DFT results

[r2SCAN] Cu3(SeO3)2Cl2 (P-1): elastic tensor component C24 = 6.2 GPa, elastic tensor component C25 = -1.5 GPa, elastic tensor component C26 = 1.7 GPa, elastic tensor component C34 = -1.7 GPa, elastic tensor component C35 = -16.2 GPa, elastic tensor component C36 = -2.2 GPa
[r2SCAN] Y3Cu8Zn3 (Immm): absorption cross section per particle volume (C_abs/V) for a small sphere immersed in water, 400 to 700 nm = 23 μm²/μm³, absorption cross section per particle volume (C_abs/V) for a small sphere immersed in water, 700 to 1350 nm = 3.6 μm²/μm³
[HSE06] 2H-molybdenum(IV) selenide: calculated bandgap energy = 1.48 eV; vs experimental value: band gap = 1.1 eV (indirect)
[r2SCAN] Y2Pd12Ga7 (P-3): DOS at the Fermi level = 0.44 per eV per atom